First-principles data

formula & system & functional & remark & result \\
\hline
an O vacancy near the interface of amorphous HfO2 on amorphous Al2O3 & 0.9 Å into the amorphous Al2O3 from interface 1, total charge +2, reaction: H in the O vacancy + H on a nearby anion → the vacancy + H2 & HSE & one path at one site in one model; the reactants have a lower arrangement; not checked against measurements & forward reaction barrier 0.11 eV; ΔE = E_final − E_initial -1.97 eV \\
SiO2 on Si0.75Ge0.25(001) strained to Si & Si dangling bond (backed by two Si and one Ge, a centre of the Pb family) near the interface, 0.9 Å into the Si0.75Ge0.25 from interface 1, total charge 0, reaction: Si-H + HCl → Si-Cl + H2 & r²SCAN & one path at one site in one model; not checked against measurements & forward reaction barrier 0.86 eV; activation energy of the reverse reaction 1.72 eV; ΔE = E_final − E_initial -0.85 eV \\
three-Ga-backed N dangling-bond trap near Si3N4 on polar-face GaN & 0.8 Å into the GaN from interface 2, the N face, (000-1), of GaN against Si3N4, total charge 0, reaction: N• + H2 → N-H + H & r²SCAN & one path at one site in one model; the released atom ends up bonded, not free; the reactants have a lower arrangement; not checked against measurements & forward reaction barrier 0.23 eV \\
V_O near the a-SiO2/a-InGaZnO4 interface & 2.2 Å into the amorphous InGaZnO4 from interface 2, total charge 0, reaction: the O vacancy + H2 → 2 H on its cations & RPBE & one path at one site in one model; an end point may not be fully relaxed; not checked against measurements & forward reaction barrier 1.05 eV \\